Calculated properties

Q: What does GGA-PBE give for a neutral In vacancy (next to 4 P) in In2NP (R3m) (32-atom cell)?
A: The mean radial shift ⟨Δr⟩ of the defect's first neighbours (negative if inward) is -0.415 Å and the maximum host-atom displacement is 0.477 Å.

Q: What does GGA-PBEsol give for a neutral O vacancy (site 2 of 5) in monoclinic ordered Mg0.2Zn0.8O (Cm, monoclinic) (30-site supercell)?
A: The mean radial shift ⟨Δr⟩ of the defect's first neighbours (negative if inward) is -0.160 Å and the maximum host-atom displacement is 0.262 Å.

Task: estimate the GGA-PBEsol result for a neutral Si vacancy (site 4 of 4) in orthorhombic ordered Zr0.5Ti0.5Si2 (Amm2, orthorhombic) (54-site supercell).
Answer: mean radial shift ⟨Δr⟩ of the defect's first neighbours (negative if inward) -0.029 Å and maximum host-atom displacement 0.093 Å

Q: What does GGA-PBEsol give for a neutral In-on-Ga antisite in In2GaAlN4 (P3m1) (32-atom cell)?
A: The mean radial shift ⟨Δr⟩ of the defect's first neighbours (negative if inward) is 0.140 Å and the maximum host-atom displacement is 0.178 Å.